| compound | space group | method | remark | enthalpy of formation [eV atom⁻¹] |
|---|---|---|---|---|
| orthorhombic Ca₃Ag₂Cu | Cmmm, #65 | HSE06 | - | -0.2 |
| orthorhombic Sr₄Au₆GaSi | Fmm2, #42 | SCAN+rVV10 | - | -0.8 |
| BaGe2O5 | C2/c | r2SCAN | - | -2.2 |
| tetragonal PbZn₃S₄ | I4̄2m, #121 | PBEsol | - | -0.6 |
| orthorhombic Sr₂Ru₄Ge₂AsP | Amm2, #38 | PET-OMAD-S (machine-learned potential) | - | -0.7 |
| tetragonal YIrP₂ | I4̄m2, #119 | r2SCAN | - | -1.1 |
| tetragonal zinc aluminum telluride | P4/nbm, #125 | MS2 | doubtful: it includes the strain energy of another functional's geometry | -0.2 |
| La2Rh4NiPtB2 | I4/mmm | r2SCAN | - | -0.7 |
| trigonal Al₃NPAs | P3m1, #156 | optB88-vdW | doubtful: it includes the strain energy of another functional's geometry | -0.7 |
| cubic Zn₆In₂N | Fm3̄m, #225 | PET-OMat-S (machine-learned potential) | - | 0.2 |
| orthorhombic W₂PtAg | Amm2, #38 | vdW-DF3-opt2 | doubtful: it includes the strain energy of another functional's geometry | 0.3 |
| monoclinic TaNb₃P₄ | Cm, #8 | HSE06 | - | -1.2 |
| hexagonal PtZn₂Ge | P6₃/mmc, #194 | HSE06 | - | -0.4 |
| cubic ZnCd₃Se₄ | P4̄3m, #215 | r2SCAN | - | -0.8 |
| hexagonal ScZrSnN | P6̄m2, #187 | BEEF-vdW | - | -1.2 |
| cubic MgZrPdCu | F4̄3m, #216 | MS2 | - | -0.4 |